Relaxed structures from a DFT study of interstitial H near the interface of pseudomorphic In0.5Ga0.5P on GaAs(001)

They can include metastable forms and reference structures, such as a clean host or a free molecule. Learned potentials proposed many of the starting structures, and made any amorphous part.

A periodic cell (As48Ga76HIn20P48, net moment 1 μB), relaxed in r2SCAN:
193
Lattice="11.3359 0 0 0 11.3359 0 0 0 33.8213" pbc="T T T"
Ga 2.837 2.827 0.619
Ga 8.505 2.831 0.622
Ga 2.836 8.498 0.622
Ga 8.504 8.497 0.621
Ga 0.002 5.664 0.655
Ga 5.673 5.664 0.653
Ga 0.003 11.332 0.654
Ga 5.67 11.332 0.656
As 4.272 4.217 2.047
As 1.412 1.431 2.054
As 7.079 1.432 2.053
As 9.935 4.223 2.055
As 1.411 7.1 2.053
As 7.08 7.099 2.054
As 4.267 9.891 2.055
As 9.936 9.89 2.05
Ga 2.846 5.654 3.432
Ga 8.509 5.661 3.448
Ga 2.839 11.328 3.448
Ga 8.509 11.327 3.44
Ga 0.007 2.826 3.486
Ga 5.675 2.825 3.489
Ga 0.005 8.495 3.486
Ga 5.674 8.493 3.486
As 4.256 1.398 4.884
As 9.923 1.396 4.876
As 1.441 4.248 4.872
As 7.099 4.248 4.884
As 4.256 7.056 4.872
As 9.924 7.069 4.883
As 1.428 9.915 4.883
As 7.101 9.916 4.876
Ga 2.844 2.822 6.297
Ga 8.515 2.82 6.291
Ga 0.026 5.659 6.285
Ga 5.678 5.657 6.3
Ga 2.841 8.474 6.281
Ga 8.51 8.495 6.296
Ga 0.005 11.326 6.3
Ga 5.68 11.321 6.295
As 1.427 1.403 7.712
As 7.098 1.403 7.708
As 4.261 4.239 7.717
As 9.959 4.232 7.687
As 1.425 7.076 7.718
As 7.098 7.074 7.712
As 4.268 9.876 7.687
As 9.93 9.906 7.718
Ga 0.016 2.824 9.131
Ga 5.682 2.818 9.122
Ga 2.844 5.656 9.135
Ga 8.555 5.657 9.088
Ga 0.009 8.492 9.14
Ga 5.676 8.484 9.132
Ga 2.844 11.282 9.088
Ga 8.512 11.324 9.135
As 4.263 1.349 10.488
As 9.935 1.409 10.548
As 7.153 4.236 10.487
As 7.092 9.9 10.548
As 1.424 4.246 10.559
As 4.254 7.077 10.56
As 9.928 7.074 10.552
As 1.428 9.907 10.552
Ga 2.827 2.734 11.882
Ga 5.766 5.672 11.878
Ga 8.517 2.825 11.965
Ga 0 5.663 11.987
Ga 2.838 8.501 11.991
Ga 8.505 8.491 11.975
Ga 0.009 11.33 11.971
Ga 5.676 11.32 11.961
As 4.558 3.944 13.07
As 1.42 1.416 13.397
As 7.135 1.363 13.377
As 9.904 4.261 13.396
As 1.365 7.133 13.405
As 7.08 7.076 13.397
As 4.243 9.936 13.396
As 9.907 9.932 13.386
H 3.587 4.935 14.053
Ga 2.826 0.006 14.84
Ga 5.747 2.754 14.797
Ga 11.327 2.849 14.796
Ga 8.495 5.675 14.839
Ga 5.652 8.511 14.797
Ga 11.3 8.538 14.8
Ga 8.518 11.319 14.834
Ga 2.631 5.875 15.049
As 4.246 1.46 16.227
As 9.918 1.453 16.232
As 7.052 4.245 16.227
As 9.91 7.124 16.238
As 1.388 9.916 16.239
As 7.059 9.91 16.232
As 1.329 4.244 16.3
As 4.247 7.187 16.304
Ga 5.65 0.019 17.636
Ga 11.322 0.023 17.639
Ga 5.641 5.682 17.643
Ga 2.819 2.86 17.677
Ga 8.483 2.852 17.669
Ga 11.276 5.689 17.682
Ga 8.479 8.516 17.672
Ga 2.814 8.564 17.72
P 7.126 1.348 18.96
P 1.46 1.353 18.967
P 9.816 4.349 18.993
P 4.178 4.351 18.971
P 1.45 7.023 18.972
P 7.12 7.012 18.967
P 9.847 10.019 18.961
P 4.183 10.053 18.995
Ga 2.817 0.037 20.421
Ga 8.487 0.014 20.398
In 5.654 2.847 20.382
In 11.318 2.852 20.381
Ga 2.813 5.688 20.405
Ga 8.465 5.684 20.42
In 5.65 8.52 20.381
In 11.315 8.523 20.389
P 9.773 1.444 21.805
P 4.108 1.457 21.82
P 7.189 4.249 21.82
P 1.531 4.252 21.807
P 4.104 7.115 21.806
P 9.769 7.114 21.809
P 1.532 9.924 21.809
P 7.203 9.919 21.805
In 5.656 0.012 23.214
In 11.319 0.015 23.217
Ga 8.487 2.845 23.238
Ga 2.819 2.855 23.244
In 5.645 5.684 23.221
In 11.32 5.683 23.213
Ga 2.818 8.517 23.237
Ga 8.487 8.517 23.239
P 1.522 1.43 24.644
P 7.191 1.426 24.644
P 9.79 4.26 24.642
P 1.522 7.096 24.642
P 7.19 7.097 24.643
P 4.123 9.929 24.642
P 9.79 9.93 24.645
P 4.118 4.265 24.651
Ga 2.824 0.01 26.055
Ga 8.491 0.009 26.058
In 5.657 2.843 26.07
In 11.325 2.845 26.071
Ga 2.82 5.681 26.06
Ga 8.491 5.677 26.055
In 5.657 8.512 26.07
In 11.325 8.512 26.069
P 4.127 1.411 27.478
P 9.795 1.411 27.479
P 1.526 4.27 27.481
P 7.195 4.269 27.478
P 4.126 7.08 27.48
P 9.794 7.079 27.478
P 1.527 9.938 27.478
P 7.195 9.937 27.48
In 5.661 0.006 28.925
In 11.33 0.005 28.924
Ga 2.828 2.839 28.873
Ga 8.496 2.839 28.873
In 5.661 5.673 28.924
In 11.329 5.674 28.925
Ga 2.827 8.508 28.874
Ga 8.496 8.506 28.873
P 1.546 1.445 30.313
P 7.214 1.445 30.313
P 4.117 4.226 30.313
P 9.785 4.226 30.313
P 1.546 7.113 30.314
P 7.213 7.113 30.313
P 4.117 9.894 30.313
P 9.785 9.894 30.313
Ga 2.832 0 31.705
Ga 8.5 0 31.707
Ga 2.832 5.668 31.707
Ga 8.501 5.668 31.705
In 5.666 2.835 31.753
In 11.334 2.835 31.753
In 5.666 8.502 31.753
In 11.334 8.503 31.753
P 4.191 1.322 33.15
P 7.149 4.338 33.15
P 9.859 1.324 33.151
P 1.48 4.338 33.152
P 4.191 6.992 33.152
P 9.859 6.991 33.15
P 1.48 10.007 33.151
P 7.147 10.006 33.152

A periodic cell (As48Ga76HIn20P48, charge -1), relaxed in r2SCAN:
193
Lattice="11.3359 0 0 0 11.3359 0 0 0 33.8213" pbc="T T T"
Ga 2.836 2.826 0.622
Ga 8.503 2.833 0.626
Ga 2.835 8.5 0.626
Ga 8.503 8.497 0.624
Ga 0 5.665 0.659
Ga 5.674 5.665 0.655
Ga 0.003 11.334 0.657
Ga 5.667 11.333 0.66
As 4.275 4.215 2.042
As 9.935 9.89 2.048
As 1.411 1.432 2.055
As 7.075 1.435 2.052
As 9.933 4.225 2.057
As 1.41 7.101 2.053
As 7.079 7.1 2.055
As 4.264 9.892 2.057
Ga 2.849 5.651 3.429
Ga 8.507 11.329 3.44
Ga 0.006 2.828 3.493
Ga 5.673 2.827 3.497
Ga 8.506 5.662 3.458
Ga 0.003 8.497 3.491
Ga 5.672 8.494 3.493
Ga 2.838 11.33 3.458
As 4.253 1.402 4.889
As 9.917 1.397 4.873
As 1.447 4.248 4.867
As 7.095 4.25 4.889
As 4.255 7.049 4.867
As 9.922 7.072 4.885
As 1.425 9.917 4.885
As 7.099 9.922 4.873
Ga 2.842 2.828 6.313
Ga 8.511 2.818 6.301
Ga 0.035 5.662 6.283
Ga 5.672 5.658 6.317
Ga 2.838 8.464 6.279
Ga 8.505 8.501 6.302
Ga 5.681 11.324 6.305
Ga 11.334 11.33 6.305
As 1.421 1.4 7.712
As 7.091 1.41 7.718
As 4.259 4.239 7.733
As 9.974 4.229 7.67
As 1.422 7.078 7.723
As 7.101 7.079 7.712
As 4.27 9.86 7.67
As 9.925 9.91 7.721
Ga 0.014 2.825 9.143
Ga 8.569 5.649 9.073
Ga 5.675 8.485 9.143
Ga 2.851 11.267 9.073
Ga 8.507 11.329 9.146
Ga 5.68 2.82 9.167
Ga 2.839 5.66 9.156
Ga 0.003 8.496 9.153
As 4.217 1.342 10.477
As 7.159 4.282 10.477
As 9.921 1.42 10.558
As 1.402 4.259 10.571
As 4.239 7.097 10.572
As 9.916 7.081 10.551
As 1.42 9.918 10.55
As 7.08 9.913 10.559
Ga 2.815 2.78 11.925
Ga 5.718 5.682 11.922
Ga 0.004 0.003 11.976
Ga 5.666 0.026 11.966
Ga 8.474 2.834 11.97
Ga 11.324 5.683 11.998
Ga 2.816 8.512 12.002
Ga 8.494 8.495 11.981
As 4.903 3.595 12.729
As 1.403 1.428 13.408
As 7.144 1.352 13.418
As 9.892 4.263 13.398
As 1.389 7.108 13.425
As 7.066 7.093 13.409
As 4.241 9.947 13.398
As 9.93 9.908 13.389
H 3.658 4.881 14.054
Ga 2.823 0.019 14.837
Ga 5.709 2.792 14.808
Ga 11.318 2.859 14.812
Ga 8.481 5.678 14.837
Ga 5.642 8.52 14.814
Ga 11.322 8.515 14.8
Ga 8.54 11.298 14.825
Ga 2.751 5.76 14.939
As 4.237 1.468 16.243
As 9.913 1.451 16.24
As 7.043 4.255 16.243
As 9.905 7.125 16.24
As 1.387 9.921 16.241
As 7.062 9.915 16.24
As 1.343 4.267 16.284
As 4.225 7.177 16.292
Ga 5.646 0.024 17.633
Ga 11.321 0.027 17.638
Ga 5.634 5.703 17.638
Ga 2.799 2.867 17.67
Ga 8.478 2.856 17.666
Ga 11.284 5.687 17.666
Ga 8.475 8.517 17.671
Ga 2.815 8.559 17.704
P 1.457 1.354 18.975
P 7.122 1.352 18.966
P 4.173 4.358 18.969
P 9.822 4.352 18.991
P 1.448 7.025 18.973
P 7.119 7.015 18.976
P 4.18 10.048 18.994
P 9.845 10.022 18.964
Ga 2.819 0.036 20.415
Ga 8.485 0.017 20.394
In 5.648 2.854 20.373
In 11.315 2.854 20.378
Ga 2.81 5.69 20.398
Ga 8.468 5.683 20.414
In 5.648 8.523 20.379
In 11.314 8.524 20.381
P 9.77 1.447 21.809
P 4.107 1.46 21.821
P 7.189 4.249 21.821
P 1.53 4.254 21.81
P 4.102 7.117 21.809
P 9.768 7.116 21.811
P 1.532 9.924 21.811
P 7.201 9.921 21.809
In 5.654 0.016 23.211
In 11.319 0.017 23.211
Ga 8.485 2.846 23.237
Ga 2.817 2.856 23.241
In 5.645 5.686 23.215
In 11.319 5.685 23.21
Ga 2.817 8.519 23.234
Ga 8.486 8.518 23.236
P 1.521 1.43 24.645
P 7.19 1.427 24.648
P 9.789 4.263 24.644
P 1.521 7.097 24.645
P 7.188 7.098 24.645
P 4.122 9.932 24.644
P 9.789 9.932 24.646
P 4.119 4.267 24.651
Ga 2.822 0.011 26.054
Ga 8.491 0.01 26.056
In 5.656 2.846 26.068
In 11.323 2.846 26.068
Ga 2.82 5.681 26.058
Ga 8.49 5.679 26.054
In 5.655 8.514 26.068
In 11.324 8.514 26.067
P 4.125 1.413 27.48
P 9.794 1.412 27.48
P 1.525 4.271 27.481
P 7.194 4.271 27.48
P 4.125 7.082 27.48
P 9.793 7.08 27.479
P 1.526 9.939 27.48
P 7.194 9.938 27.481
In 5.661 0.007 28.925
In 11.328 0.007 28.925
Ga 2.826 2.84 28.874
Ga 8.495 2.84 28.873
In 5.66 5.675 28.925
In 11.328 5.676 28.925
Ga 2.826 8.508 28.873
Ga 8.495 8.508 28.873
P 1.544 1.446 30.314
P 7.213 1.446 30.314
P 4.116 4.227 30.314
P 9.785 4.227 30.312
P 1.545 7.114 30.314
P 7.212 7.114 30.314
P 4.116 9.894 30.312
P 9.784 9.895 30.314
Ga 2.831 0 31.706
Ga 8.499 0.001 31.709
Ga 2.831 5.669 31.71
Ga 8.5 5.669 31.706
In 5.665 2.836 31.755
In 11.333 2.836 31.755
In 5.664 8.504 31.755
In 11.333 8.504 31.755
P 4.19 1.321 33.148
P 7.15 4.34 33.148
P 9.857 6.991 33.149
P 1.48 10.008 33.15
P 9.858 1.325 33.152
P 1.478 4.339 33.152
P 4.19 6.993 33.152
P 7.146 10.008 33.152

A periodic cell (As48Ga76HIn20P48, net moment 1 μB), relaxed in r2SCAN:
193
Lattice="11.3359 0 0 0 11.3359 0 0 0 33.8213" pbc="T T T"
Ga 2.832 2.834 0.618
Ga 8.501 2.834 0.619
Ga 2.833 8.502 0.62
Ga 8.501 8.502 0.618
Ga -0.001 0.001 0.652
Ga 5.667 0 0.652
Ga -0.001 5.668 0.653
Ga 5.667 5.669 0.651
As 4.263 4.228 2.05
As 1.406 1.437 2.052
As 7.074 1.437 2.052
As 9.931 4.228 2.053
As 1.407 7.104 2.054
As 7.074 7.105 2.052
As 4.263 9.896 2.053
As 9.931 9.896 2.051
Ga 2.837 5.664 3.446
Ga 8.503 5.666 3.445
Ga 2.835 11.334 3.445
Ga 8.504 11.333 3.444
Ga 0.002 2.832 3.487
Ga 5.669 2.833 3.485
Ga 0.001 8.5 3.486
Ga 5.669 8.499 3.487
As 4.248 1.407 4.88
As 9.917 1.404 4.88
As 1.426 4.254 4.883
As 7.091 4.256 4.88
As 4.25 7.072 4.882
As 9.917 7.074 4.881
As 1.424 9.923 4.881
As 7.094 9.923 4.881
Ga 2.837 2.826 6.3
Ga 8.504 2.829 6.292
Ga 0.006 5.666 6.298
Ga 5.675 5.664 6.303
Ga 2.835 8.495 6.295
Ga 8.506 8.497 6.298
Ga 0.004 11.331 6.301
Ga 5.672 11.333 6.296
As 1.421 1.407 7.718
As 7.089 1.413 7.71
As 4.253 4.247 7.713
As 9.926 4.242 7.703
As 1.418 7.084 7.716
As 7.095 7.08 7.719
As 4.258 9.91 7.703
As 9.923 9.914 7.716
Ga 0 2.827 9.127
Ga 5.671 2.83 9.125
Ga 2.837 5.664 9.137
Ga 8.525 5.661 9.134
Ga 0.003 8.498 9.141
Ga 5.674 8.501 9.127
Ga 2.84 11.311 9.133
Ga 8.506 11.331 9.136
As 4.259 1.403 10.53
As 9.925 1.414 10.546
As 7.099 4.241 10.53
As 1.4 4.252 10.538
As 4.248 7.101 10.538
As 7.088 9.911 10.546
As 9.934 7.083 10.562
As 1.419 9.902 10.562
Ga 2.817 2.815 11.926
Ga 5.685 5.684 11.924
Ga 8.504 2.827 11.969
Ga 0.045 5.691 12.01
Ga 2.811 8.457 12.014
Ga 8.507 8.495 11.977
Ga 0.005 11.33 11.973
Ga 5.674 11.333 11.965
As 4.289 4.213 13.264
As 1.419 1.416 13.382
As 7.111 1.387 13.38
As 9.904 4.269 13.368
As 7.082 7.079 13.383
As 4.236 9.937 13.368
As 9.939 9.901 13.387
As 1.513 6.986 13.478
Ga 2.833 0.004 14.83
Ga 5.664 2.837 14.76
Ga 11.299 2.829 14.766
Ga 8.497 5.669 14.83
Ga 0.045 8.457 14.782
Ga 5.671 8.538 14.767
Ga 8.517 11.319 14.832
Ga 3.196 5.306 15.191
H 4.176 4.337 16.095
As 9.91 1.446 16.221
As 4.245 1.462 16.208
As 7.051 4.246 16.208
As 9.908 7.132 16.217
As 1.38 9.919 16.218
As 7.065 9.916 16.222
As 1.291 4.208 16.257
As 4.281 7.221 16.257
Ga 5.647 0.022 17.62
Ga 11.319 0.017 17.633
Ga 5.643 5.704 17.622
Ga 11.285 5.693 17.639
Ga 2.796 2.856 17.657
Ga 8.48 2.855 17.653
Ga 8.484 8.517 17.667
Ga 2.81 8.554 17.673
P 7.123 1.35 18.946
P 4.172 4.358 18.948
P 1.459 7.014 18.943
P 1.461 1.328 18.965
P 9.836 4.345 18.965
P 7.143 7.009 18.963
P 4.186 10.031 18.966
P 9.847 10.017 18.951
Ga 2.819 0.011 20.406
Ga 8.486 0.015 20.389
In 11.325 2.84 20.366
In 5.647 2.855 20.363
Ga 2.821 5.681 20.391
Ga 8.49 5.682 20.407
In 5.662 8.512 20.366
In 11.325 8.512 20.366
P 4.109 1.449 21.798
P 9.773 1.444 21.794
P 1.532 4.249 21.794
P 7.198 4.247 21.799
P 4.108 7.115 21.793
P 9.783 7.113 21.802
P 1.534 9.91 21.801
P 7.203 9.919 21.795
In 5.656 0.014 23.202
In 11.322 0.011 23.201
Ga 2.821 2.849 23.226
Ga 8.487 2.844 23.227
In 5.652 5.681 23.203
In 11.327 5.678 23.206
Ga 2.823 8.511 23.229
Ga 8.492 8.515 23.226
P 1.523 1.427 24.631
P 7.192 1.426 24.635
P 4.122 4.262 24.635
P 9.79 4.259 24.633
P 1.527 7.093 24.637
P 7.192 7.095 24.631
P 4.124 9.929 24.632
P 9.792 9.929 24.634
Ga 2.824 0.009 26.045
Ga 8.493 0.008 26.048
Ga 2.825 5.676 26.05
Ga 8.492 5.677 26.045
In 5.658 2.844 26.059
In 11.326 2.843 26.059
In 5.659 8.512 26.059
In 11.327 8.511 26.059
P 4.126 1.412 27.47
P 9.795 1.412 27.471
P 1.526 4.269 27.472
P 7.195 4.27 27.471
P 4.128 7.08 27.472
P 9.794 7.08 27.47
P 1.527 9.938 27.471
P 7.195 9.937 27.472
In 5.661 0.007 28.916
In 11.33 0.006 28.917
Ga 2.827 2.839 28.866
Ga 8.495 2.84 28.865
In 5.662 5.675 28.917
In 11.329 5.674 28.916
Ga 2.828 8.508 28.865
Ga 8.496 8.507 28.866
P 1.544 1.447 30.309
P 7.212 1.447 30.307
P 4.115 4.229 30.307
P 9.783 4.229 30.307
P 1.544 7.115 30.307
P 7.213 7.115 30.309
P 4.115 9.897 30.307
P 9.783 9.896 30.308
Ga 2.83 0.003 31.702
Ga 8.498 0.003 31.701
In 5.664 2.837 31.747
In 11.332 2.838 31.747
Ga 2.83 5.671 31.701
Ga 8.499 5.671 31.702
In 5.664 8.506 31.747
In 11.332 8.505 31.747
P 4.188 1.327 33.148
P 9.856 1.328 33.148
P 1.476 4.342 33.148
P 7.145 4.342 33.148
P 4.188 6.996 33.148
P 9.856 6.995 33.148
P 1.477 10.01 33.149
P 7.144 10.01 33.148

A periodic cell (As48Ga76HIn20P48, charge -1), relaxed in r2SCAN:
193
Lattice="11.3359 0 0 0 11.3359 0 0 0 33.8213" pbc="T T T"
Ga 2.844 2.843 0.622
Ga 8.512 2.843 0.623
Ga 2.844 8.511 0.622
Ga 8.511 8.511 0.622
Ga 0.01 0.01 0.656
Ga 5.677 0.009 0.656
Ga 0.01 5.677 0.656
Ga 5.678 5.678 0.655
As 1.417 1.449 2.054
As 7.084 1.449 2.053
As 4.274 4.239 2.052
As 9.941 4.24 2.054
As 1.417 7.118 2.052
As 7.085 7.116 2.055
As 4.273 9.908 2.055
As 9.941 9.907 2.053
Ga 2.848 0.014 3.45
Ga 8.516 0.013 3.446
Ga 2.85 5.683 3.443
Ga 8.516 5.681 3.45
Ga 0.015 2.848 3.49
Ga 5.683 2.848 3.49
Ga 0.015 8.516 3.49
Ga 5.682 8.515 3.49
As 4.262 1.425 4.882
As 9.928 1.422 4.879
As 1.441 4.277 4.875
As 7.105 4.272 4.883
As 4.261 7.091 4.881
As 9.931 7.092 4.882
As 1.436 9.941 4.883
As 7.105 9.941 4.879
Ga 0.015 0.019 6.303
Ga 5.688 0.018 6.301
Ga 8.521 2.849 6.3
Ga 2.854 2.859 6.296
Ga 0.025 5.687 6.299
Ga 5.686 5.685 6.304
Ga 2.852 8.519 6.3
Ga 8.52 8.521 6.298
As 1.431 1.448 7.703
As 7.105 1.433 7.714
As 4.272 4.268 7.716
As 9.95 4.264 7.703
As 1.436 7.106 7.716
As 7.106 7.105 7.709
As 4.271 9.938 7.709
As 9.935 9.937 7.714
Ga 2.852 0.036 9.115
Ga 8.523 0.02 9.143
Ga 0.023 2.856 9.14
Ga 5.693 2.853 9.135
Ga 2.857 5.691 9.139
Ga 8.538 5.685 9.115
Ga 0.019 8.526 9.135
Ga 5.691 8.524 9.128
As 4.266 1.44 10.539
As 7.137 4.263 10.523
As 4.28 7.114 10.54
As 9.941 7.101 10.539
As 7.102 9.935 10.55
As 1.431 9.969 10.523
As 9.943 1.441 10.553
As 1.439 4.272 10.551
Ga 5.732 5.689 11.926
Ga 2.855 8.565 11.93
Ga 0.025 0.032 11.982
Ga 5.68 0.025 11.963
Ga 2.869 2.866 11.976
Ga 8.535 2.859 11.986
Ga 0.032 5.702 11.972
Ga 8.527 8.514 11.966
As 4.327 4.297 13.324
As 1.459 7.157 13.323
As 1.447 1.449 13.397
As 7.102 1.421 13.377
As 9.955 4.282 13.398
As 7.115 7.093 13.381
As 9.926 9.94 13.377
As 4.263 9.951 13.381
Ga 2.911 5.746 14.693
Ga 2.847 0.022 14.834
Ga 11.299 2.794 14.822
Ga 5.689 2.862 14.77
Ga 8.524 5.681 14.833
Ga 0.028 8.523 14.769
Ga 5.667 8.5 14.783
Ga 8.453 11.288 14.824
H 1.978 4.8 15.467
As 9.849 1.359 16.2
As 4.283 1.464 16.215
As 7.091 4.237 16.223
As 4.271 7.115 16.197
As 9.955 7.127 16.214
As 1.412 9.915 16.222
As 7.048 9.871 16.23
As 0.736 3.562 16.951
Ga 5.666 0.002 17.623
Ga 11.327 0.009 17.638
Ga 5.667 5.677 17.61
Ga 2.843 8.503 17.642
Ga 2.854 2.79 17.716
Ga 8.513 2.83 17.671
Ga 11.294 5.687 17.679
Ga 8.503 8.498 17.657
P 1.504 1.238 19.028
P 7.131 1.33 18.961
P 4.21 4.341 18.957
P 9.772 4.378 19.028
P 1.479 7.015 18.954
P 7.125 7.002 18.957
P 4.196 9.991 18.956
P 9.858 9.992 18.962
In 11.33 2.83 20.293
In 5.655 2.823 20.379
Ga 2.833 5.666 20.383
Ga 8.419 5.66 20.441
In 5.664 8.5 20.363
In 11.326 8.487 20.378
Ga 2.822 11.253 20.438
Ga 8.498 11.334 20.394
P 4.109 1.406 21.804
P 9.791 1.441 21.786
P 1.536 4.223 21.773
P 4.116 7.098 21.803
P 9.762 7.092 21.808
P 7.21 9.9 21.802
P 7.165 4.221 21.851
P 1.532 9.855 21.85
In 11.323 0.003 23.197
Ga 2.82 2.825 23.211
Ga 8.499 2.823 23.228
In 5.635 5.667 23.23
In 11.328 5.652 23.183
Ga 8.498 8.502 23.233
In 5.665 11.331 23.207
Ga 2.827 8.47 23.254
P 1.527 1.412 24.637
P 7.201 1.407 24.646
P 4.107 4.238 24.649
P 9.799 4.245 24.638
P 7.195 7.083 24.644
P 4.13 9.91 24.644
P 9.796 9.921 24.644
P 1.521 7.055 24.65
Ga 8.5 5.666 26.045
Ga 2.831 11.333 26.044
In 5.664 2.831 26.056
In 11.334 2.832 26.059
Ga 2.819 5.652 26.063
In 5.667 8.501 26.068
In 11.333 8.498 26.056
Ga 8.5 11.333 26.055
P 4.131 1.403 27.476
P 9.801 1.405 27.48
P 1.525 4.253 27.491
P 7.199 4.26 27.474
P 4.129 7.068 27.477
P 9.799 7.072 27.476
P 1.532 9.927 27.474
P 7.201 9.929 27.484
In 0.003 0 28.917
In 5.668 0.003 28.92
Ga 2.836 2.83 28.873
Ga 8.502 2.836 28.868
In 5.67 5.669 28.917
In 11.333 5.671 28.922
Ga 2.834 8.502 28.867
Ga 8.504 8.502 28.87
P 1.551 1.441 30.315
P 7.218 1.446 30.313
P 4.123 4.226 30.313
P 9.787 4.227 30.314
P 1.55 7.113 30.313
P 7.218 7.112 30.313
P 4.121 9.894 30.312
P 9.791 9.895 30.313
Ga 2.84 0.003 31.706
Ga 8.508 0.005 31.704
In 0.006 2.84 31.749
Ga 2.84 5.673 31.704
Ga 8.507 5.673 31.706
In 5.674 8.508 31.749
In 5.675 2.84 31.751
In 0.007 8.508 31.751
P 4.197 1.333 33.151
P 9.865 1.333 33.151
P 1.485 4.347 33.151
P 7.153 4.348 33.152
P 4.197 7.001 33.151
P 9.864 7.001 33.151
P 1.486 10.015 33.152
P 7.153 10.015 33.151

A periodic cell (As48Ga76HIn20P48, charge -1), relaxed in r2SCAN:
193
Lattice="11.3359 0 0 0 11.3359 0 0 0 33.8213" pbc="T T T"
Ga 2.827 2.827 0.621
Ga 8.495 2.828 0.624
Ga 2.828 8.495 0.624
Ga 8.497 8.497 0.622
Ga 5.662 5.662 0.655
Ga 11.33 5.662 0.657
Ga 5.662 11.33 0.657
Ga 11.329 11.329 0.652
As 1.397 1.431 2.046
As 4.256 4.222 2.05
As 7.068 7.101 2.05
As 7.067 1.433 2.055
As 9.924 4.223 2.053
As 1.4 7.1 2.055
As 4.256 9.891 2.053
As 9.925 9.892 2.051
Ga 8.495 5.664 3.45
Ga 2.823 11.329 3.447
Ga 5.658 2.829 3.493
Ga 11.329 2.823 3.489
Ga 2.829 5.658 3.451
Ga 5.664 8.495 3.491
Ga 11.33 8.497 3.493
Ga 8.497 11.33 3.452
As 4.232 1.403 4.878
As 9.909 1.402 4.884
As 1.416 4.244 4.878
As 7.082 4.256 4.88
As 4.243 7.069 4.88
As 9.908 7.072 4.882
As 1.415 9.922 4.884
As 7.085 9.92 4.882
Ga 2.819 2.819 6.307
Ga 8.492 2.83 6.299
Ga 5.663 5.663 6.309
Ga 11.334 5.658 6.297
Ga 2.83 8.492 6.299
Ga 8.501 8.501 6.308
Ga 5.659 11.334 6.297
Ga 11.328 11.328 6.314
As 1.406 1.408 7.727
As 7.074 1.413 7.702
As 4.242 4.24 7.711
As 9.913 4.247 7.707
As 1.41 7.076 7.702
As 7.081 7.083 7.718
As 4.25 9.911 7.707
As 9.914 9.912 7.728
Ga 8.502 0.015 9.144
Ga 5.663 2.824 9.126
Ga 11.296 2.815 9.142
Ga 2.824 5.663 9.126
Ga 8.506 5.666 9.139
Ga 0.015 8.501 9.142
Ga 5.667 8.506 9.138
Ga 2.815 11.296 9.141
As 4.246 1.401 10.53
As 1.398 4.244 10.529
As 7.078 4.247 10.538
As 4.25 7.08 10.538
As 9.925 1.389 10.57
As 9.92 7.09 10.554
As 1.388 9.921 10.568
As 7.087 9.918 10.554
Ga 8.491 2.812 11.94
Ga 2.886 2.887 11.923
Ga 2.813 8.49 11.94
Ga 5.692 5.691 11.96
Ga 11.331 5.66 11.972
Ga 8.53 8.53 11.992
Ga 5.659 11.331 11.972
Ga 0.183 0.179 12.104
As 7.086 1.401 13.387
As 4.287 4.301 13.367
As 9.873 4.259 13.373
As 1.414 7.074 13.387
As 7.106 7.092 13.389
As 4.244 9.888 13.374
As 9.954 9.969 13.357
As 1.7 1.689 13.686
H 2.623 2.62 14.695
Ga 5.661 2.834 14.774
Ga 11.26 2.889 14.837
Ga 2.833 5.661 14.818
Ga 8.486 5.669 14.826
Ga 5.668 8.487 14.781
Ga 11.303 8.504 14.765
Ga 8.503 11.303 14.808
Ga 2.887 11.26 14.884
As 4.29 1.433 16.245
As 9.896 1.426 16.232
As 7.069 4.22 16.226
As 1.395 4.255 16.244
As 4.255 7.104 16.226
As 9.925 7.102 16.224
As 1.391 9.86 16.234
As 7.066 9.89 16.224
Ga 5.685 0.004 17.634
Ga 2.831 2.832 17.639
Ga 0.004 5.685 17.635
Ga 5.663 5.663 17.619
Ga 8.497 8.498 17.646
Ga -0.001 11.334 17.612
Ga 8.49 2.829 17.67
Ga 2.829 8.49 17.672
P 1.47 1.329 18.948
P 9.859 10.002 18.949
P 7.146 1.327 18.979
P 4.19 4.334 18.955
P 9.86 4.339 18.956
P 1.469 7.006 18.981
P 7.138 6.996 18.951
P 4.196 10.002 18.956
In 5.66 2.833 20.366
In 11.333 2.831 20.358
Ga 2.832 5.663 20.392
Ga 8.496 5.664 20.386
In 5.665 8.497 20.362
In 11.328 8.51 20.372
Ga 2.83 11.332 20.382
Ga 8.508 11.331 20.394
P 4.113 1.428 21.797
P 9.792 1.43 21.801
P 1.544 4.229 21.797
P 7.21 4.233 21.799
P 4.119 7.096 21.8
P 9.782 7.098 21.797
P 1.545 9.907 21.801
P 7.214 9.898 21.797
In 0 0 23.205
Ga 2.829 2.829 23.225
Ga 8.499 2.831 23.222
In 5.664 5.664 23.201
In 11.332 5.664 23.195
Ga 2.831 8.499 23.223
Ga 8.497 8.497 23.225
In 5.664 11.332 23.195
P 1.532 1.414 24.64
P 7.198 1.412 24.632
P 4.129 4.247 24.635
P 9.798 4.248 24.633
P 1.53 7.081 24.632
P 7.198 7.08 24.637
P 4.131 9.916 24.634
P 9.798 9.915 24.634
Ga 2.829 5.664 26.044
Ga 8.498 5.663 26.045
Ga 2.831 11.331 26.047
Ga 8.497 11.332 26.044
In 5.664 2.829 26.057
In 11.33 2.831 26.059
In 5.663 8.498 26.058
In 11.331 8.497 26.057
P 4.13 1.401 27.472
P 9.796 1.401 27.471
P 1.529 4.259 27.472
P 7.197 4.258 27.471
P 4.129 7.069 27.471
P 9.797 7.069 27.471
P 1.53 9.925 27.471
P 7.197 9.926 27.471
Ga 2.829 2.829 28.866
Ga 8.496 2.829 28.866
In 5.663 5.663 28.917
In 11.331 5.663 28.918
Ga 2.829 8.497 28.866
Ga 8.497 8.497 28.866
In 5.663 11.33 28.918
In 11.331 11.331 28.917
P 1.543 1.438 30.308
P 7.211 1.438 30.307
P 4.115 4.219 30.308
P 9.782 4.219 30.307
P 1.543 7.106 30.307
P 7.211 7.106 30.308
P 4.115 9.887 30.307
P 9.782 9.887 30.308
Ga 2.828 5.662 31.703
Ga 8.496 5.662 31.704
In 11.33 8.496 31.75
Ga 2.829 11.33 31.703
Ga 8.496 11.331 31.703
In 5.662 2.828 31.75
In 11.33 2.828 31.75
In 5.662 8.496 31.751
P 4.184 1.32 33.147
P 9.85 1.321 33.147
P 1.472 4.336 33.147
P 7.141 4.335 33.147
P 4.183 6.989 33.147
P 9.852 6.989 33.148
P 1.473 10.002 33.147
P 7.141 10.005 33.148
